{"compound": "P21/c monoclinic phase of ZrO2 with Y dopants on 9.38% of cation sites and V co-dopants on 9.38%", "system": "σ = 0, single SQS configuration, Zr26Y3V3O64", "method": "r²SCAN+rVV10", "remark": "not checked against measurements", "shortest pseudocubic lattice parameter [Å]": 5.133, "intermediate axis length of the pseudocubic unit cell [Å]": 5.173, "longest pseudocubic axis [Å]": 5.375}
{"compound": "tetragonal (P42/nmc) ZrO2 with Si on 18.8% of the cation sites", "system": "stress-free, one quasi-random Zr26Si6O64 cell", "method": "r²SCAN+rVV10", "remark": "not checked against measurements; the tetragonal cell is distorted, and is tetragonal only on average", "shortest pseudocubic lattice parameter [Å]": 4.999, "intermediate axis length of the pseudocubic unit cell [Å]": 5.030, "longest pseudocubic axis [Å]": 5.238}
{"compound": "antipolar orthorhombic (Pbca) HfO2 doped with 18.8 cat.% Sb, charge-compensated by oxygen vacancies on 4.69% of the O sites", "system": "σ = 0, single SQS configuration, Hf26Sb6O61", "method": "LDA", "remark": "not checked against measurements; a more distorted form of the stress-free antipolar phase is lower", "shortest pseudocubic lattice parameter [Å]": 4.989, "intermediate axis length of the pseudocubic unit cell [Å]": 5.071, "longest pseudocubic axis [Å]": 5.222}
{"compound": "Pca2₁ Hf0.5Zr0.5O2 with 6.25% Si on the cation sites", "system": "εxx = εyy = +1% referred to the polar phase's (001) plane, this phase's own lowest-energy orientation, one SQS realization, Hf15Zr15Si2O64", "method": "r²SCAN", "remark": "not checked against measurements", "shortest pseudocubic lattice parameter [Å]": 5.015, "intermediate axis length of the pseudocubic unit cell [Å]": 5.085, "longest pseudocubic axis [Å]": 5.373}
{"compound": "tetragonal ZrO2:Ba,Ta (P42/nmc, 3.12% Ba and 6.25% Ta relative to all cations)", "system": "σ = 0, single SQS configuration, Zr29Ta2BaO64", "method": "HSE06", "remark": "not checked against measurements; the tetragonal cell is distorted, and is tetragonal only on average", "shortest pseudocubic lattice parameter [Å]": 5.109, "intermediate axis length of the pseudocubic unit cell [Å]": 5.118, "longest pseudocubic axis [Å]": 5.315}
{"compound": "P21/c monoclinic phase of ZrO2 with Gd dopants on 12.5% of cation sites and Ta co-dopants on 12.5%", "system": "σ = 0, single SQS configuration, Zr24Gd4Ta4O64", "method": "LDA", "remark": "not checked against measurements", "shortest pseudocubic lattice parameter [Å]": 5.097, "intermediate axis length of the pseudocubic unit cell [Å]": 5.212, "longest pseudocubic axis [Å]": 5.235}
{"compound": "La-doped m-ZrO2 (P21/c), 12.5 cat% La, with 3.12% compensating O vacancies", "system": "εxx = εyy = +2% referred to the polar phase's (111) plane, this phase's own lowest-energy orientation, one SQS realization, Zr28La4O62", "method": "r²SCAN", "remark": "not checked against measurements", "shortest pseudocubic lattice parameter [Å]": 5.097, "intermediate axis length of the pseudocubic unit cell [Å]": 5.226, "longest pseudocubic axis [Å]": 5.392}
{"compound": "tetragonal (P42/nmc) Hf0.5Zr0.5O2 with Al on 6.25% of the cation sites and Ta on 6.25% of the cation sites", "system": "stress-free, one quasi-random Hf14Zr14Al2Ta2O64 cell", "method": "r²SCAN", "remark": "not checked against measurements; the tetragonal cell is distorted, and is tetragonal only on average", "shortest pseudocubic lattice parameter [Å]": 5.057, "intermediate axis length of the pseudocubic unit cell [Å]": 5.089, "longest pseudocubic axis [Å]": 5.261}
{"compound": "Ti-doped antipolar orthorhombic Pbca Hf0.5Zr0.5O2 with 6.25% of the cation sites occupied by Ti", "system": "εxx = εyy = +2% referred to the polar phase's (111) plane, this phase's own lowest-energy orientation, one SQS realization, Hf15Zr15Ti2O64", "method": "r²SCAN+rVV10", "remark": "not checked against measurements", "shortest pseudocubic lattice parameter [Å]": 5.044, "intermediate axis length of the pseudocubic unit cell [Å]": 5.091, "longest pseudocubic axis [Å]": 5.273}
{"compound": "antipolar orthorhombic (Pbca) ZrO2 doped with 18.8 cat.% Yb, charge-compensated by oxygen vacancies on 4.69% of the O sites", "system": "σ = 0, single SQS configuration, Zr26Yb6O61", "method": "r²SCAN", "remark": "not checked against measurements; a more distorted form of the stress-free antipolar phase is lower", "shortest pseudocubic lattice parameter [Å]": 5.132, "intermediate axis length of the pseudocubic unit cell [Å]": 5.140, "longest pseudocubic axis [Å]": 5.245}
{"compound": "non-polar orthorhombic (Pbcn) HfO2 with La on 3.12% of the cation sites, Sc on 3.12% of the cation sites and compensating vacancies on 1.56% of the O sites", "system": "stress-free, one quasi-random Hf30LaScO63 cell", "method": "r²SCAN+rVV10", "remark": "not checked against measurements", "shortest pseudocubic lattice parameter [Å]": 4.946, "intermediate axis length of the pseudocubic unit cell [Å]": 5.197, "longest pseudocubic axis [Å]": 5.648}
{"compound": "Mn-doped m-ZrO2 (P21/c), 3.12 cat% Mn, with 1.56% compensating O vacancies", "system": "σ = 0, single SQS configuration, Zr31MnO63", "method": "LDA", "remark": "not checked against measurements", "shortest pseudocubic lattice parameter [Å]": 5.093, "intermediate axis length of the pseudocubic unit cell [Å]": 5.165, "longest pseudocubic axis [Å]": 5.251}
{"compound": "non-polar orthorhombic (Pbcn) Hf0.5Zr0.5O2 with Lu on 12.5% of the cation sites and Nb on 12.5% of the cation sites", "system": "stress-free, one quasi-random Hf12Zr12Lu4Nb4O64 cell", "method": "r²SCAN+rVV10", "remark": "not checked against measurements", "shortest pseudocubic lattice parameter [Å]": 4.950, "intermediate axis length of the pseudocubic unit cell [Å]": 5.208, "longest pseudocubic axis [Å]": 5.706}
{"compound": "Nd-doped m-HfO2 (P21/c), 12.5 cat% Nd, with 3.12% compensating O vacancies", "system": "σ = 0, single SQS configuration, Hf28Nd4O62", "method": "LDA", "remark": "not checked against measurements", "shortest pseudocubic lattice parameter [Å]": 5.118, "intermediate axis length of the pseudocubic unit cell [Å]": 5.181, "longest pseudocubic axis [Å]": 5.261}
{"compound": "monoclinic (P21/c) Hf0.5Zr0.5O2 with Sr on 3.12% of the cation sites and compensating vacancies on 1.56% of the O sites", "system": "clamped to the polar phase's (001) plane at -2% biaxial strain, in its own lowest orientation, one quasi-random Zr16Hf15SrO63 cell", "method": "PBEsol", "remark": "not checked against measurements", "shortest pseudocubic lattice parameter [Å]": 4.939, "intermediate axis length of the pseudocubic unit cell [Å]": 5.148, "longest pseudocubic axis [Å]": 5.370}
{"compound": "antipolar Pbca HfO2 co-doped with 12.5% Y and 6.25% Ge on the cation sublattice and charge-compensated by 3.12% vacancies on the O sublattice", "system": "σ = 0, single SQS configuration, Hf26Y4Ge2O62", "method": "r²SCAN", "remark": "not checked against measurements", "shortest pseudocubic lattice parameter [Å]": 5.067, "intermediate axis length of the pseudocubic unit cell [Å]": 5.099, "longest pseudocubic axis [Å]": 5.228}